Computed values

| compound | symmetry | system | functional | remark | total spin moment ms of the cell [μ_B] | max. atomic spin moment ms [μ_B] |
|---|---|---|---|---|---|---|
| chromium diarsenide (CrAs₂) | Pnn2 | neutral Cr vacancy (VCr), simulation box of 36 atoms | SCAN+rVV10 | doubtful: the moment doesn't fit the electron count, so bands are partly filled on this k-mesh | 2.149 | 2.788 |
| epsilon-iron monosilicide | - | Ti substitutional on Fe (TiFe), 6.25% Ti-doped | HLE17 | doubtful | 11.98 | 1.870 |